[PBEsol ΔSCF on r²SCAN+rVV10 geometries] CH3-capped (101) facet of SiO2 in the α-cristobalite phase with 4.9 Si–CH3 bonds per nm², O atom (in C5H8O2; bonded to C, and to Si of the surface; accepting an H bond from O) of reacted acetylacetone (enol) (turned into C6H11O2 (with CH3 from the slab, on Si)), θ = 0.61 nm⁻² (remark: its lab check passed, but had no case like this; other products may be lower): O 1s core-level binding energy (CLBE, from the surface's pre-adsorption vacuum level, aligned to one measured peak) = 536.86 eV, O 1s core-level shift with respect to the substrate line = 0.06 eV